At the r2SCAN, static, by perturbation theory level, Tl$_4$GeS$_4$ (#9) shows a maximum static SHG coefficient for parallel polarizations of 25.03 pm/V and a static powder d$_{eff}$ of 12.78 pm/V.
According to r2SCAN+rVV10, CsBr2F (P4/mmm) has a compression modulus of 21 GPa.